DFT results

* NbSbF10 [P-1], (01-4) surface, ending in 4 F (out of 7 F) over 3 F (out of 7 F) and Nb2Sb2F6, from the bulk band edges: DFT-HSE06 electron affinity (EA) 5.14 eV
* TlCuThSe3 [Cmcm], F on Se's site, site 8f at 0 0.37 0.57: r²SCAN+rVV10 with HSE06 band edges (+1/-1) charge transition level above the VBM 1.83 eV, (+1/-1) charge transition level below the CBM 0.42 eV
* Cd4STe3 [Pmn21, no. 31], In_Cd, lattice site 2a (0 0.83 0.46), growth environment most favourable for its incorporation: r²SCAN+rVV10 with HSE06 band edges formation energy for EF in the middle of the band gap -0.11 eV
* Sc-Mg-Ru compound Sc3MgRu2 [P4/mmm, no. 123], (1 0 0) slab, top layer half a plane of MgRu2, then 3 Sc: DFT-r2SCAN WF 3.45 eV
* zirconium tin selenide Zr3Sn2Se8 [C2/m, no. 12], substitutional vanadium on the Zr site, Wyckoff site 4h, x = 0, y = 0.26, z = 0.5: r²SCAN+rVV10 with HSE06 band edges (remark: further charges may be stable) number of unpaired electrons in the 0 charge state 1, number of unpaired electrons in the -1 charge state 2, number of unpaired electrons in the -2 charge state 3
* rutile GeO2 [P42/mnm, no. 136], Sb_Ge: DFT-HSE06 (remark: shallow levels aren't counted) most favorable charge state for all EF from VBM to CBM 1 e
* GeO6SrTe [P312, no. 149], V_Ge⁰, in the germanium-rich limit: DFT-r2SCAN ΔM_net 0.0 μB
* B6FeO18Sr6Y [R-3, no. 148], V_Sr⁰, in the strontium-rich limit: r²SCAN+U ΔM_net -2 μB